Crystal, Case, Functional, Remark, Activation energy of the vacancy hop relative to that of Nb itself (difference in barriers minus vacancy binding) [eV]
Ga substituting for Nb in amorphous NbN, mean over sites, RPBE on r2SCAN geometries, not checked against measurements; a learned potential made the glass; some hops end in hardly any well; some hops differ from the host atom's; only 2 sites gave a value; sites were chosen for an easy hop of the host's atom, -1.27